With HSE06-D3(BJ)//r2SCAN+rVV10 with a ωB97M-V cluster correction, we obtain for the reaction La-O-H* + InMe3 → La-O-InMe2* + CH4 (next cycle's ligand exchange; following O-H* + LaCp3 → O-La(C5H5)2* + CpH and then O-La(C5H5)2* + H2O → O-La(C5H5)(OH)* + CpH and then O-La(C5H5)(OH)* + H2O → O-La(OH)2* + CpH; the grafted La is bonded to two O and two OH of the surface) on hydroxylated α-cristobalite SiO₂(101) (single silanols, 4.9 OH/nm²) (A_cell = 1.63 nm²) (remark: r2SCAN+rVV10 missed its lab check on barriers; a higher saddle may lie on the way; the reference surface relaxed to a lower form; the starting fragment isn't quite the equation's) an E_a (from the adsorbed state) of 1.10 eV, a barrier height measured from the separated reactants of -0.18 eV and an activation barrier for the reverse reaction, starting from the adsorbed products of 1.76 eV.